First-principles data

The (010) surface of NaO (Immm) (12.1 Å film) was studied in rev-vdW-DF2, where its calculated smallest direct gap equals 1.210 eV.
3R-CuAlO$_2$(11$\bar{2}$0) surface (7.1 Å film) was studied in r²SCAN-L, where its calculated smallest direct gap equals 1.722 eV.
rhombohedral SnZrO$_3$ (R$\bar{3}$, no. 148) was studied in GW (G0W0 from r²SCAN), where its calculated smallest direct gap equals 4.423 eV.
Within hybrid DFT (HSE06), orthorhombic ordered Mg$_{0.5}$Cd$_{0.5}$S(010) surface (Pmmn, no. 59) (10.6 Å film) is found to have a calculated smallest direct gap of 2.493 eV.
orthorhombic HRhS$_2$ (Pmn2$_1$, no. 31) was studied in HSE06+D3, where its calculated smallest direct gap equals 1.700 eV.
Within hybrid DFT (HSE06), the (100) surface of Ag2TeS (Cmc21) (8.9 Å film) is found to have a calculated smallest direct gap of 1.611 eV.
tetragonal Fr$_2$VOF$_5$(100) surface (I4mm, no. 107) (6.3 Å film) was studied in DFT (r2SCAN), where its calculated smallest direct gap equals 3.369 eV.
Within HSE12, monoclinic CsBeCl$_3$(110) surface (C2/m, no. 12) (20.9 Å film) is found to have a calculated smallest direct gap of 6.960 eV.